DFT results

According to transition-state theory on r²SCAN+rVV10, the reaction O-H* + HfCl4 → O-HfCl3* + HCl at a full inhibitor layer of imidazole (bound by imidazole + OH* → C3H3N2* + H2O; 3.3 per nm²) on amorphous HfO2 with 6.7 OH per nm² (1.19 nm² cell, gas at 10 Pa) (remark: not checked against measurements; an unconfirmed saddle; one patch of a glass that a learned potential made; the separated products may be too high; with estimated vibrations) has a log10 of the site-normalised net rate (s⁻¹) at 150 °C, parallel reactions not considered of -0.1, a log10 of the site-normalised net rate (s⁻¹) at 250 °C, parallel reactions not considered of 2.4 and a log10 of the site-normalised net rate (s⁻¹) at 350 °C, parallel reactions not considered of 3.8.